DFT results

Compound	Space group	System	lab value	Functional	Result
zinc-blende ZnTe	-	-	bulk modulus 50.9 GPa	revPBE+D3(BJ)	bulk modulus K 51 GPa
SnSiC2	P3m1	-	-	MACE-MPA-0 (machine-learned potential)	Hill-averaged shear modulus GH 83.46 GPa; Young's modulus E in the Hill approximation 213.6 GPa; stiffness matrix element C11 275.7 GPa; stiffness matrix element C12 102.5 GPa; stiffness matrix element C13 87.31 GPa; stiffness matrix element C33 352.7 GPa
1T-PtSe2	P-3m1	+2.25% shear strain between [1-100] and [0001]	-	PBE+D3(BJ)	DOS within ~0.2 eV of EF 0.247 states/eV per atom; E_strain 1.428 meV/atom; shear component of the stress tensor 0.998 GPa
Sc2GaAl2As5	Imm2, orthorhombic	-	-	PBEsol	electron effective mass 0.89 mₑ
Co21Cd2B6	Fm-3m	-	-	PBE	formation energy per atom -0.09 eV atom⁻¹
Sr2RuGeO6	I4/m, tetragonal	fixed Sr2RuSnO6 cell	-	PBEsol	⟨dNN⟩ 2.089 Å; mean Ge-site bond distance (CN = 6) 1.979 Å
ordered Ga0.4Al0.6P0.8As0.2	R3m, rhombohedral	-	-	B3LYP	calculated Eg 2.73 eV
CdZnSSe	Pmm2	-	-	LDA	bulk modulus K 68 GPa